Compound & Space group & Case & lab value & Functional & Remark & Result \\
\hline
PbS2O7 & C2/c & - & - & r2SCAN+rVV10 & - & mean atomic volume 13.2 Å3/atom \\
rhombohedral FeLaO$_{3}$ & R-3c & - & FeLaO3 (orthorhombic perovskite, Pbnm setting, Pnma): density 6.656 g/cm³ (X-ray density) & r2SCAN+U & - & density 6.63 g/cm³; formation energy with respect to competing phases 6 meV atom⁻¹ \\
Ho$_{3}$NSe$_{3}$ & C2/c & - & - & G₀W₀@r2SCAN & 4f levels left out & minimum direct G0W0 band gap (r2SCAN starting point) 2.92 eV; lowest direct bandgap relative to the fundamental bandgap (one-shot GW from r2SCAN) 0.00 eV \\
Br$_{2}$CsF & Pmmm & - & - & r2SCAN+rVV10 & - & computed minimum direct energy gap 1.48 eV \\
BaSrS2 & R-3m & compare: mixture & - & PBEsol against the same mixture & - & ΔE vs. competing-phase mixture (PBEsol) 11 meV atom⁻¹ \\
KPdScSn & F-43m & - & - & r²SCAN & - & ΔE$_{f}$ -0.18 eV per atom \\
ordered Mg$_{0.5}$Cd$_{0.5}$S & I-42d & - & - & r2SCANh & - & ΔE$_{f}$ -1.26 eV per atom \\
Fe$_{2}$Li$_{4}$O$_{9}$Zr$_{2}$ & Cmmm & - & - & r2SCAN+U & - & ΔE$_{f}$ -2.64 eV per atom \\